compound	symmetry	case	theory	result	experiment
ZrTi2PdSi4	Pm	(010) in-plane biaxial strain of +2.4%	PBEsol	cell volume per atom 16 A^3/atom	-
V5C6	Cmmm	with the lattice vectors of V5B6	PBEsol	calculated energy gap 0.0 eV	-
H8P2ClF	F-43m	-	HSE06+BSE	binding energy of the first direct exciton 1.100 eV; first bright exciton energy E_X 5.243 eV; RI at 589 nm (incl. excitons) 1.881	-
VCu7	Fm-3m	-	MACE-MPA-0 (machine-learned potential)	bulk modulus B 131 GPa	-
TiCoRhSi	Cmmm	(001) in-plane biaxial strain of +2%	r2SCAN+rVV10	calculated energy gap 0.0 eV	-
Heusler Co2FeGe	Fm-3m	-	LDA	calculated energy gap 0.0 eV	-
alpha-quartz GeO2	P3_121	+0.75% strain applied along the [1-100] axis	GLLB-SC	calculated E_g^dir 6.584 eV	unstrained GeO2 (hexagonal, quartz type, P3121): band gap 6.6 eV
MgIn2S4	I422	at 4 GPa	PBEsol	photon energy at which the absorption coefficient reaches 10 μm⁻¹ 2.551 eV; 589 nm reflectivity 29.52 %; refractive index n (λ = 589 nm) 3.369; k (589 nm) 0.178; refractive index n (λ = 193 nm) 2.062; k (193 nm) 2.201	-